{"compound": "Ti4PdPt3Sn3Si", "space_group": "R3m", "method": "rVV10", "remark": "doubtful: it includes the strain energy of another functional's geometry", "Ti4PdPt3Sn4–Ti4PdPt3Si4 mixing energy (P-43m endmembers as reference) [meV per atom]": 14.26}